Task: estimate the r²SCAN+rVV10 result for Fm-3m Co2FeAl(111) on Fm-3m Au(100), fit 4.
Answer: separation work 3.30 J m⁻², shortest film–substrate distance 2.50 Å and Φ(Co2FeAl) − Φ(Au) -1.06 eV

Q: What does r²SCAN+rVV10 give for the Fe (110)–KBr (110) interface?
A: The interfacial spacing d is 2.53 Å.

Task: estimate the r²SCAN+rVV10 result for the MoC (11-20)/rhombohedral Ga2O3 (0001) interface (remark: this method failed a lab check: work of separation).
Answer: separation work 1.89 J m⁻²

Q: What does r²SCAN+rVV10 give for the Pt (100)/α-W (100) interface, coincidence cell 2?
A: The separation work is 5.90 J m⁻², the shortest film–substrate distance is 2.46 Å and the Φ(Pt) − Φ(W) is 1.36 eV.